Calculated properties

At the HISS level, a complex of P incorporated on the N sublattice and a missing N atom in gallium nitride (GaN) (μ_tot(q = +3) = 0 μB, μ_tot(q = +2) = 1 μB) (remark: one charge is never the lowest (negative U); such values missed their lab check) shows an emission FWHM at 0 K for electron capture in charge state +3 of 0.40 eV.
According to r²SCAN, HfO₂:Sr (Pca2₁, 3.12% cation-site substitution, 1.56% of O sites vacant for charge balance) (biaxially strained (+2%) (001) film, single Hf₃₁SrO₆₃ SQS, coherent polarization reversal through the tetragonal structure) (remark: not checked against measurements; the tetragonal structure is no minimum here, so the path may pass by others) has a polarisation switching barrier of 52.7 meV per formula unit, an energy offset of the reversed-polarization state from the starting state, without dopant migration of 21.2 meV per formula unit and a ½ΔP on switching, c-axis component of 39.2 μC/cm2.
At the RPBE//rev-vdW-DF2 level, the N₂O* → NO* + N* step on the (0001) facet of Ru precovered with 1.3 COD per nm² (1.59 nm² cell, cod: 1,5-cyclooctadiene) shows an Ea from the adsorbed reactant of 0.11 eV, a reverse reaction barrier with respect to separately adsorbed products of 2.37 eV and an ETS relative to the gas-phase reactant of -0.07 eV.
According to HSE06, O interstitial close to the Si(001)/Si₂N₂O interface (distance to interface 1 = 4.4 Å, in a-Si₂N₂O, CN(Si) = 2 at q = 0, CN(Si) = 3 at q = -2) (remark: one site in one model; one charge is only metastable; includes a wider rearrangement of the stack; not converged with the cell's size; this method missed its lab check; includes rebonding) has a mass-weighted atomic displacement on charge capture or emission, ΔQ (0/-2) of 14.4 amu^½ Å.
According to r²SCAN, near-interface In vacancy in Al₂O₃/In₀.₅Ga₀.₅As(110) (distance 2.6 Å into In₀.₅Ga₀.₅As from interface 2, (110) lower face of In₀.₅Ga₀.₅As meeting Al₂O₃, site coordinated by 4 As) (remark: one site in one model; one charge is only metastable; the defect moves or rebonds away from this site; includes a wider rearrangement of the stack; the same calculation in HSE06 missed its lab check) has an energy of the +1/0 transition level relative to the valence-band edge of In₀.₅Ga₀.₅As of 0.45 eV.
At the r²SCAN on HSE06 geometries level, a complex of Al incorporated on the Ga sublattice and Li incorporated on the Ga sublattice in monoclinic gallium oxide (charge 0, spin 1, on the Ga site with 4 O at a mean 1.84 Å and the Ga site with 6 O at a mean 2.00 Å, about C1 symmetry, nucleus: Ga with 4 O at 1.81 to 1.89 Å, 1.89 Å from the atom with the most spin) shows a ⁶⁹Ga quadrupole coupling constant of -22.4 MHz and a Voronoi spin population of the atom of -0.007 electrons.
According to HSE06, Ge on La's site next to interstitial H in hexagonal La2O3 (P-3m1) (charge +1, spin 1/2, about Cs symmetry, nucleus: O with 1 Ge at 1.93 Å and 3 La at 2.53 to 2.58 Å, 1.93 Å from the atom with the most spin, mean of 2 alike) (remark: this charge is never the stable one) has a p contribution to the site's PAW-sphere spin magnetisation of 0.109 electrons.
According to HSE06 on r²SCAN geometries, a Ga atom (bonded to 5 O; 3.87 Å from the defect) at interstitial H (charge -1; as H on metal; nearest metals Ga at 1.6 Å, In at 2.1 Å, Ga at 3.0 Å, Ga at 3.0 Å and Ga at 3.3 Å) in a-InGaO (In:Ga = 1:5) (remark: such values missed their lab check; a learned potential made the glass; usually not the lowest form at this charge) has a quadrupole interaction constant C_Q of the ⁷¹Ga nucleus of 13.9 MHz.
According to HSE06 ΔSCF, an In atom (bonded to 5 O at 2.04 to 2.34 Å; 2.9 Å from the defect's centre; 3.6 Å into the amorphous InGa3Zn2O8 from the interface) at C on O's site with added H (charge +7; 2.9 Å into the amorphous InGa3Zn2O8 from the interface) in a stack of HfO₂ on InGa₃Zn₂O₈ (both amorphous) (remark: atoms' shifts narrowly missed their lab check; one small model of the interface; includes a wider rearrangement of the stack; an unsure alignment; atoms move off their sites) has an In 3d core-level shift with respect to the mean binding energy in the interior of a-InGa₃Zn₂O₈ without the defect of 0.73 eV.
According to rev-vdW-DF2, the IrCl(CO)₃/IrAl(110) adsorption system (Al/Ir-terminated, 2.0 CH₃CH(CH₂)CH₃/nm² preadsorbed) (A = 1.02 nm²) (remark: a bond is so stretched that an adsorbate may be little more than its pieces; an adsorbed state may be short-lived; it may split as it lands) has a closest Ir(ads)–Al(surf) contact of 2.56 angstrom, a shortest Ir-Ir bond length at the adsorbate/surface interface of 2.81 angstrom, a closest C(ads)–Ir(surf) contact of 2.04 angstrom, a closest Cl(ads)–Al(surf) contact of 2.48 angstrom, a closest Cl(ads)–Ir(surf) contact of 2.51 angstrom and a r_max(Ir–C), adsorbate-internal bonds of 2.02 angstrom.
According to one-shot HSE06 on r²SCAN+rVV10 orbitals and geometries, a free-standing (001) film of 2 cation layers cut from α-PbO2-type (Pbcn) SnO2 (indexed on a 4.7 × 5.7 × 5.2 Å cell, bare) (remark: not checked against measurements; the film left that phase as it relaxed, and what it became depends on the search; the k-mesh can miss a band edge) has an E_vac − E_VBM averaged over both surfaces of 8.50 eV, an EA (average of both surfaces) of 6.01 eV and a calculated bandgap energy (counting any surface states) of 2.49 eV.
According to HSE06 on r²SCAN geometries, an O atom (bonded to 3 In and 1 Ga; 3.65 Å from the defect) at interstitial H (charge -1; as H on metal; nearest metals In at 1.8 Å, In at 2.0 Å, Ga at 2.4 Å, Ga at 3.3 Å and Ga at 3.6 Å) in a-InGaO (In:Ga = 2:1) (remark: such values missed their lab check; a learned potential made the glass; usually not the lowest form at this charge) has an electric quadrupole coupling constant C_Q of the O-17 nucleus of -0.91 MHz.